Calculated properties

Compound & Space group & Case & Theory & Density of states within about 0.2 eV of the Fermi energy [states/eV per atom] \\
\hline
Ti$_{3}$Nb$_{3}$Bi$_{2}$ (10-10) & R32 & film 4.3 angstroms in thickness & PBEsol & 1.132 \\
orthorhombic FeB$_{4}$ & - & - & PBEsol & 0.317 \\